Computed values

Formula & Space group & System & Functional & ¹¹B Fermi contact term A$_{iso}$ [MHz] & b(¹¹B) (A∥ = a + 2b) [MHz] & Nuclear quadrupole coupling constant of ¹¹B [MHz] & net unpaired spin inside the atomic Voronoi polyhedron [electrons] \\
\hline
h-BN & P63/mmc & Si on B's site, at the measured lattice, charge 0, spin 1/2, about C3v symmetry, nucleus: B with 3 N at 1.43 to 1.46 Å, 2.63 Å from the atom with the most spin, mean of 6 alike & PBEsol on HSE06 geometries & -1.32 & -0.75 & 3.40 & 0.010 \\